Q: What does DFT (r2SCAN) give for L12 TiPt3 (space group Pm-3m, cubic) (-3% uniaxial strain along [110], other dimensions held)?
A: The mean nearest-neighbour distance is 2.692 Å, the smallest first-neighbour distance of platinum is 2.692 Å and the maximum distance from Pt to its first-shell neighbors is 2.775 Å.

Task: estimate the hybrid DFT (HSE06) result for RhGa2Al6 (space group P-62m, hexagonal).
Answer: calculated E_gap 0.00 eV